First-principles data

According to r²SCAN+rVV10, polar orthorhombic (Pca21) ZrO₂ with Sc on 6.25% of the cation sites and compensating vacancies on 1.56% of the O sites (uniform cation-plane-crossing switching path through Pbcm (oxygen crosses), (111) film, ε_biax = -1%, one quasirandom Zr₃₀Sc₂O₆₃ cell) has a mean anion–cation relative displacement of 0.695 Å and an anion effective charge Z_eff averaged over its displacement of -2.01 e.
At the r²SCAN+rVV10 level, polar orthorhombic (Pca21) HfO2 with Gd on 12.5% of the cation sites and Ta on 12.5% of the cation sites (stress-free, one quasi-random Hf24Gd4Ta4O64 cell, uniform polarization reversal with the polar and spacer layers swapping roles) shows a mean anion–cation relative displacement of 0.568 Å and an anion effective charge Z_eff averaged over its displacement of -1.95 e.
According to r²SCAN+rVV10, AlN (wurtzite), In content 4.17% of cation sites (0 GPa, one Al₄₆In₂N₄₈ quasirandom supercell, spatially uniform +P to −P switching through P6_3/mmc) has a mean anion–cation relative displacement of 1.189 Å and an anion effective charge Z_eff averaged over its displacement of -2.97 e.
At the r²SCAN+rVV10 level, polar orthorhombic (Pca21) ZrO₂ with Mg on 3.12% of the cation sites and compensating vacancies on 1.56% of the O sites (uniform cation-plane-crossing switching path through Pbcm (oxygen crosses), (001) film, ε_biax = -3%, one quasirandom Zr₃₁MgO₆₃ cell) shows a mean anion–cation relative displacement of 0.682 Å and an anion effective charge Z_eff averaged over its displacement of -1.91 e.
At the r²SCAN+rVV10 level, GaN (wurtzite), Zn content 8.33% and Hf content 8.33% of cation sites (0 GPa, one Ga₄₀Zn₄Hf₄N₄₈ quasirandom supercell, spatially uniform +P to −P switching through P6_3/mmc) shows a mean anion–cation relative displacement of 1.244 Å and an anion effective charge Z_eff averaged over its displacement of -2.98 e.
According to r²SCAN+rVV10, polar Pca2₁ HfO₂ with cation-site fractions of 12.5% Al and 12.5% Nb (zero pressure, single Hf₂₄Al₄Nb₄O₆₄ SQS realization, uniform (no nucleation or domain walls) switching through the tetragonal phase) (remark: the tetragonal structure is distorted) has a mean anion–cation relative displacement of 0.373 Å and an anion effective charge Z_eff averaged over its displacement of -1.94 e.
At the r²SCAN+rVV10 level, AlN (wurtzite), La content 16.7% of cation sites (biaxially strained (-3%) (0001) film, single Al₄₀La₈N₄₈ SQS, coherent polarization reversal through the layered hexagonal phase) shows a mean anion–cation relative displacement of 1.337 Å and an anion effective charge Z_eff averaged over its displacement of -2.89 e.
At the r²SCAN+rVV10 level, ZrO₂ in space group Pca2₁ (No. 29) ((001) film, +3% biaxial strain, homogeneous switching via Pbcm with O crossing the cation planes) shows a mean anion–cation relative displacement of 0.764 Å and an anion effective charge Z_eff averaged over its displacement of -2.11 e.
According to r²SCAN+rVV10, wurtzite AlN with Si on 6.25% of the cation sites and compensating vacancies on 2.08% of the cation sites (stress-free, one quasi-random Al44Si3N48 cell, uniform polarization reversal through the layered hexagonal structure) has a mean anion–cation relative displacement of 1.180 Å and an anion effective charge Z_eff averaged over its displacement of -2.98 e.
At the r²SCAN+rVV10 level, polar orthorhombic (Pca21) HfO2 ((011) film at 0% biaxial strain, uniform polarization reversal with oxygen crossing the cation planes, through Pbcm) shows a mean anion–cation relative displacement of 0.689 Å and an anion effective charge Z_eff averaged over its displacement of -2.04 e.
At the r²SCAN+rVV10 level, lanthanum- and gadolinium-doped Pca2_1 HfO₂ with the two dopants on 6.25% and 6.25% of the cation sites respectively and 3.12% of the O sites vacant for charge compensation (zero stress, one Hf₂₈La₂Gd₂O₆₂ SQS supercell, coherent switching, oxygen moving across the cation planes, Pbcm pathway) shows a mean anion–cation relative displacement of 0.780 Å and an anion effective charge Z_eff averaged over its displacement of -2.01 e.
According to r²SCAN+rVV10, polar orthorhombic (Pca21) HfO₂ with Be on 6.25% of the cation sites and compensating vacancies on 3.12% of the O sites (σ = 0, one Hf₃₀Be₂O₆₂ SQS supercell, coherent polarization reversal with polar/spacer layer exchange) has a mean anion–cation relative displacement of 0.445 Å and an anion effective charge Z_eff averaged over its displacement of -1.99 e.
According to r²SCAN+rVV10, polar Pca2₁ Hf₀.₅Zr₀.₅O₂ with cation-site fractions of 12.5% In and 12.5% Ta (zero pressure, single Hf₁₂Zr₁₂In₄Ta₄O₆₄ SQS realization, uniform (no nucleation or domain walls) switching through the tetragonal phase) has a mean anion–cation relative displacement of 0.564 Å and an anion effective charge Z_eff averaged over its displacement of -1.96 e.
According to r²SCAN+rVV10, polar orthorhombic (Pca21) Hf₀.₅Zr₀.₅O₂ with Yb on 6.25% of the cation sites and compensating vacancies on 1.56% of the O sites (σ = 0, one Hf₁₅Zr₁₅Yb₂O₆₃ SQS supercell, coherent polarization reversal with polar/spacer layer exchange) has a mean anion–cation relative displacement of 0.538 Å and an anion effective charge Z_eff averaged over its displacement of -1.96 e.
According to r²SCAN+rVV10, polar orthorhombic (Pca21) ZrO₂ with Ba on 3.12% of the cation sites and compensating vacancies on 1.56% of the O sites (uniform cation-plane-crossing switching path through Pbcm (oxygen crosses), (111) film, ε_biax = +3%, one quasirandom Zr₃₁BaO₆₃ cell) has a mean anion–cation relative displacement of 0.803 Å and an anion effective charge Z_eff averaged over its displacement of -2.03 e.
According to r²SCAN+rVV10, polar orthorhombic (Pca21) HfO2 with Ti on 6.25% of the cation sites ((111) film at -3% biaxial strain, one quasi-random Hf30Ti2O64 cell, uniform polarization reversal with the polar and spacer layers swapping roles) has a mean anion–cation relative displacement of 0.616 Å and an anion effective charge Z_eff averaged over its displacement of -1.97 e.